DFT results

Within r²SCAN ΔSCF on r²SCAN+rVV10 geometries, a Cl atom (bonded to Mo, and to Si of the surface) of intact adsorbed MoO2Cl2 on p(2×2) asymmetric-dimer reconstruction of clean Si(100) (adsorbed at an areal density of 0.85/nm²) (remark: its lab check passed, but had no case like this; at best metastable, as a reacted form is lower) is found to have a Cl 2p3/2 binding energy (referenced to the vacuum level of the adsorbate-free surface, calibrated to one measured line) of 204.80 eV.